Calculated properties

BeZn3S2Se2(11-20) surface [R3m, rhombohedral], 9.5 Å thick film
functional: GGA-PBEsol
surface energy: 0.47 J/m²

Nb4Ru(001) surface [C2/m, monoclinic], 8.5 Å thick film
functional: MACE-MPA-0 (machine-learned potential)
surface energy: 2.26 J/m²

Ta2Ir2AlSb(110) surface [I-42d, tetragonal], 8.6 Å thick film
functional: r2SCAN+D3(BJ)-ATM
surface energy: 2.56 J/m²

BaLaAu4 [P6/mmm], (11-20) surface, 9.5 Å film
functional: r2SCAN+SOC
remark: doubtful: it includes the strain energy of another functional's geometry
surface energy: 0.89 J/m²

CdZn2S3(11-20) surface [R3m, rhombohedral], 5.8 Å thick film
functional: vdW-DF2
remark: doubtful: it includes the strain energy of another functional's geometry
surface energy: 0.43 J/m²

W2Al5(100) surface [P4/mbm, tetragonal], 18.2 Å thick film
functional: vdW-DF-cx
remark: doubtful: it includes the strain energy of another functional's geometry
surface energy: 2.47 J/m²

Na3Ba3AsSb2(10-10) surface [P-62m, hexagonal], 14.4 Å thick film
functional: PET-OMat-S (machine-learned potential)
surface energy: 0.49 J/m²

TaPtZn2(110) surface [P4mm, tetragonal], 8.0 Å thick film
functional: r2SCAN+rVV10+SOC
surface energy: 2.16 J/m²